Simulation summary

crystal & symmetry & case & method & result & observed \\
\hline
tetragonal MgCu2GeSe4 & I-42m, #121 & ε_[001] = +3%, uniaxial & revPBE0 & calculated direct gap E_g,dir 1.832 eV & - \\
orthorhombic K2Li2TiS4 & C222, #21 & - & HSE06 & calculated direct gap E_g,dir 3.437 eV; harmonic average of the effective mass of holes over crystal directions 1.064 m_e & - \\
monoclinic Cu2ZnSnSe3S & Cm, #8 & - & HSE06 & calculated direct gap E_g,dir 0.804 eV & Cu2ZnSn(S0.25Se0.75)4 (alloy, kesterite, I-4): optical gap = 1.1 eV (film, solar cell absorber, S/(S+Se) ratio by EDS, external quantum efficiency) \\
CaAgSb & P63mc & - & PBE0 & calculated direct gap E_g,dir 1.857 eV & - \\
rhombohedral CdPbF6 & R-3, #148 & -1.5% isotropic strain within the (0001) plane & LAK & calculated direct gap E_g,dir 3.120 eV & - \\
tetragonal BeCN2 & I-4m2, #119 & at p = 10 GPa & HSE06 & calculated direct gap E_g,dir 5.273 eV & - \\
monoclinic RbCdClBr2 & P21/m, #11 & +0.75% isotropic strain within the (001) plane & HISS & calculated direct gap E_g,dir 4.877 eV & - \\
Ca2SSe & R-3m & +0.75% uniaxial strain along [0001] & DD-PBE0 & calculated direct gap E_g,dir 4.206 eV & - \\
cubic RbBH4 & F-43m, #216 & - & DSH & calculated direct gap E_g,dir 9.969 eV & - \\
half-Heusler ZrPtPb & - & cell parameters taken from ZrPtSn & PBE0 & calculated direct gap E_g,dir 2.737 eV & - \\
rhombohedral BaCaAsBr & R-3m, #166 & cell parameters taken from BaCaSbBr & M11-L & calculated direct gap E_g,dir 2.031 eV & - \\
tetragonal CaMg2NP & P4/mmm, #123 & - & MN15 & calculated direct gap E_g,dir 2.639 eV; median optical transition energy E_med 6.502 eV & - \\